Computed values

- SnSiO4 in #119: HSE06@PBE calculated smallest direct gap 4.555 eV
- PbZrBa2O6 in #123: HSE06@PBE calculated smallest direct gap 2.316 eV
- NbTaLi2O6 in #146, +2.25% shear strain between [11-20] and [0001]: HSE06 hybrid DFT calculated smallest direct gap 4.873 eV
- TiZrSr2O6 in #25: mBJ calculated smallest direct gap 3.786 eV
- LaI3 in #176: HSE06 hybrid DFT calculated smallest direct gap 3.102 eV
- B4N3As in #8, on the lattice of B4N3P: GFN1-xTB (tight binding) calculated smallest direct gap 2.527 eV
- Zr3HfSe8 in #164, +0.8% biaxial strain in the (0001) plane: PBE+D3(BJ) (remark: doubtful: the gap is so narrow that the bands may be crossed or inverted) calculated smallest direct gap 0.252 eV
- ZrHfSe4, sheet: HSE06@PBE calculated smallest direct gap 1.397 eV
- sphalerite-type CdSe: GW (G0W0@PBE) calculated smallest direct gap 1.297 eV [experiment: band gap = 1.7 eV (sphalerite, 300 K, direct)]
- GeSiO4 in Cc: DFT (PBEsol) calculated smallest direct gap 4.123 eV
- SnSi7 in P-4m2: HSE06@PBE calculated smallest direct gap 0.861 eV
- Cd2Zn2S3Se in P3m1: GLLB-SC calculated smallest direct gap 2.312 eV